{"formula": "orthorhombic ordered K2Na0.75Li0.25P", "sg": "Imm2, orthorhombic", "xc": "LDA", "remark": "doubtful: it includes the strain energy of another functional's geometry", "ΔE_mix vs. P63/mmc K2NaP and P63/mmc K2LiP [meV/atom]": 5.041}